Computed values

* polar orthorhombic hafnium dioxide (No. 29), W dopant on a Hf site, charge -3, spin 1/2, about C1 symmetry, nucleus: W with 5 O at 2.03 to 2.32 Å and 1 Hf at 2.92 Å, part of the defect and with the most spin: DD-PBE0 on HSE06 geometries (remark: transition-metal guests' couplings missed their lab check; much of the isotropic part may be the PAW potential's error; the PAW potential made test molecules' isotropic parts too large; the electron may be partly the host's own; the orbital term is left out, and may be large; the isotropic part lacks core polarization) ¹⁸³W Fermi contact coupling a_iso -97.5 MHz